Calculated properties

r²SCAN predicts that Sr2Ca3Pd4 (P21/c) has a Pd 4d electron count per atom (filled states) of 9.7 and an E_F-referenced center of mass of the occupied Pd 4d partial DOS of -2.70 eV. r²SCAN gives Ag3RuO4 (P-1) a hole mass along an axis tilted 6° from [011] of 13 m0 and a m_h at 7° to the (100) plane normal of 44 m0. r²SCAN gives NbSi (P213) a L* (CIELAB colour) of 76, a colour parameter a* of 2, a color parameter b* of 4 and a CIELAB chroma C* of 5. r²SCAN predicts that RhPd₂Cu₅ (I4/mmm) has an ε_1 at 633 nm of -10 and an imaginary part of the dielectric constant at a wavelength of 633 nm of 22. r2SCAN+rVV10 gives RbCeFeS₃ (Cmcm) a formation energy per atom of -1.58 eV atom⁻¹. r²SCAN predicts that Ti₂IrPdCu₂Al₂ (P-4m2) has a Ti 3d electron count per atom (filled states) of 2.9, an E_F-referenced center of mass of the occupied Ti 3d partial DOS of -2.31 eV, an Ir 5d electron count per atom (filled states) of 8.1, an E_F-referenced center of mass of the occupied Ir 5d partial DOS of -3.50 eV, a Pd 4d electron count per atom (filled states) of 9.2 and an E_F-referenced center of mass of the occupied Pd 4d partial DOS of -4.14 eV. r2SCAN+rVV10 predicts that C8H20N2O2Sn (Aea2) has a formation energy per atom of -0.25 eV atom⁻¹. r2SCAN+U gives GeVMoO₆ (Pc) a first-neighbor distance r(V–O) of 1.84 Å, a first-neighbor distance r(Ge–O) of 1.87 Å and a first-neighbor distance r(Mo–O) of 1.99 Å. r2SCAN shifted to the HSE06 gap predicts that Nd2O3 (Ia-3) (remark: 4f levels left out) has a long-wavelength limit of the optical refractive index n_∞ of 1.95, an electronic part of the relative permittivity (ε_el) of 3.79, an index of refraction at 589 nm of 1.98, an Abbe number of 37, an energy at which direct absorption first reaches 1 per micrometre of 5.19 eV and a calculated onset energy in excess of the band gap E_g of 0.07 eV. In experiments on it, the refractive index is 1.93 (at 589 nm, cation coordination 6, mean if anisotropic). r²SCAN gives CaYZnIn (F-43m) a bulk modulus of 51 GPa. r²SCAN gives YPd₃Zn₉ (C2/m) an absorptive part of the interband relative permittivity at 0.5 eV of 178, an absorptive part of the interband relative permittivity at 0.75 eV of 94, an absorptive part of the interband relative permittivity at 1 eV of 47, an absorptive part of the interband relative permittivity at 1.25 eV of 29, an absorptive part of the interband relative permittivity at 1.5 eV of 18 and an absorptive part of the interband relative permittivity at 2 eV of 11. r2SCAN+rVV10 gives Hg₃UF₆ (P-31m) a net magnetization of 0.10 Bohr magnetons per atom. r2SCAN+U predicts that SrLaCuGaO₅ (Cm) has a net magnetization of 0.00 Bohr magnetons per atom. r2SCAN+U shifted to the HSE06 gap gives CaFeSi4O10 (P4/ncc) a long-wavelength limit of the optical refractive index n_∞ of 1.62, an electronic part of the relative permittivity (ε_el) of 2.61, an index of refraction at 589 nm of 1.63, a double refraction at long wavelengths of 0.010, a Δn at 589 nm of 0.012 and an Abbe number of 58. r2SCAN+rVV10 gives Cs₂HgIn₂Cl₆ (P-1) a mean Bader atomic volume of cesium of 38.6 Å3, a mean Bader atomic volume of mercury of 43.4 Å3, a mean Bader atomic volume of indium of 23.4 Å3 and a mean Bader atomic volume of chlorine of 35.0 Å3. r²SCAN gives Ti₄ZnC₂S (P-6m2) (remark: metallic, and in good metals electrons carry most of the heat) a Wiedemann–Franz estimate of the electron thermal conductivity in PBEsol at room temperature of 21 W/mK, a B/G of 1.62, a compressional wave velocity of 7.43 km s⁻¹, a shear sound velocity of 4.32 km s⁻¹, a v_m of 4.80 km s⁻¹, a θ_D of 605 K and a minimum lattice thermal conductivity of 1.6 W/mK. r²SCAN gives Zr₂RuAl₃ (R-3m) an electric field gradient (EFG) V_zz at zirconium nuclei of 0.96 ×10²¹ V/m², an EFG asymmetry (Zr) of 0.00, a Zr NQCC (absolute value) of 4.11 MHz, a highest-frequency Zr NQR line of 1.23 MHz, an electric field gradient (EFG) V_zz at ruthenium nuclei of 4.42 ×10²¹ V/m² and an EFG asymmetry (Ru) of 0.00. r²SCAN gives CoPtAl₂ (Fm-3m) a formation energy per atom of -0.83 eV atom⁻¹. r2SCAN+U predicts that MnVWO₆ (P-1) has a Curie–Weiss temperature of 3.7 K. r²SCAN predicts that Ti5As2S (Pbam) has a width of the photon-energy range with hyperbolic dispersion of 0.00 eV and an absorptive part ε_2 of the interband dielectric function averaged from 800 to 2500 nm of 44. r2SCAN+U predicts that NpO₂(SO₄) (P2₁/c) has a mean Bader atomic volume of neptunium of 14.5 Å3, a mean Bader atomic volume of sulfur of 3.5 Å3 and a mean Bader atomic volume of oxygen of 16.4 Å3. r²SCAN gives Y₃Ni₇Al₂ (R-3m) a C11 of 217 GPa, a C12 of 83.4 GPa, a C13 of 86.3 GPa, a C33 of 237 GPa, a C44 of 57.0 GPa and a C14 of 12.1 GPa. r²SCAN gives BaYPd₄In₂ (P-6m2) a first-neighbor distance r(Pd–In) of 2.73 Å, a first-neighbor distance r(Y–Pd) of 2.82 Å and a first-neighbor distance r(Ba–Pd) of 3.42 Å. r²SCAN gives VFe4 (I4/m) a V 3d electron count per atom (filled states) of 3.9, an E_F-referenced center of mass of the occupied V 3d partial DOS of -2.34 eV, a Fe 3d electron count per atom (filled states) of 6.8 and an E_F-referenced center of mass of the occupied Fe 3d partial DOS of -2.53 eV. r²SCAN predicts that europium-151 Mössbauer spectra of EuGa₂Al₂ (I4/mmm) has a δ(Eu) relative to EuF₃ of -9.8 mm/s, a nuclear quadrupole coupling constant of europium of 4.83 mm/s, an electric field gradient (EFG) V_zz at europium nuclei of 3.85 ×10²¹ V/m² and an EFG asymmetry (Eu) of 0.00. HSE predicts that BaYb₆Si₇O₂₄ (P2₁/m) has a calculated minimum vertical gap between the valence and conduction bands of 4.84 eV. r2SCAN+rVV10 gives RbZnPuTe3 (Cmcm) an electron effective mass m_n* (density of states) of 4.8 m0, an effective density of states in the conduction band at room temperature of 2.7e+20 cm^-3, an energy of the next same-spin conduction band above the lowest conduction band of 0.02 eV, a separation between the spin-up and spin-down conduction band minima of 1.08 eV, an effective mass of holes of 0.49 m0 and a valence band DOS mass of 0.44 m0. r2SCAN+rVV10 gives Zr₃Se₂ (I4/mmm) a first-neighbor distance r(Zr–Se) of 2.74 Å. r2SCAN+rVV10 predicts that SrLa₂PuAs₄ (P2/m) has a N(E_F) with SOC of 0.27 per eV per atom. r2SCAN+rVV10 predicts that Cs₃Be₂Cl₈ (R-3m) has a volume of 29.2 Å³/atom. r²SCAN gives FeRhAs₆ (C2/m) a maximum local spin magnetic moment μ_spin within a sphere of 1.20 Bohr magnetons and a total energy of the lowest non-AM ordering minus that of the lowest AM ordering of -2.6 meV per magnetic atom. r²SCAN gives Li₂ScHfPd₂In₂ (P-4m2) an absorptive part of the interband relative permittivity at 3 eV of 15 and an absorptive part of the interband relative permittivity at 5 eV of 11.